DFT results

The Mössbauer hyperfine parameters of 119Sn in tetragonal LaAlSn in No. 109 was studied in r2SCAN, where its δ(Sn) relative to CaSnO3 or SnO2 equals 1.64 mm/s, its Sn quadrupole splitting equals 0.45 mm/s, its main component Vzz of the EFG tensor at Sn equals -5.35 ×10²¹ V/m² and its EFG asymmetry parameter η at the Sn site equals 0.16.

Within r2SCAN+rVV10, the Mössbauer hyperfine parameters of 119Sn in tetragonal KSn2Cl5 in No. 140 is found to have a δ(Sn) relative to CaSnO3 or SnO2 of 4.03 mm/s, a Sn quadrupole splitting of -1.24 mm/s, a main component Vzz of the EFG tensor at Sn of 13.7 ×10²¹ V/m² and an EFG asymmetry parameter η at the Sn site of 0.76.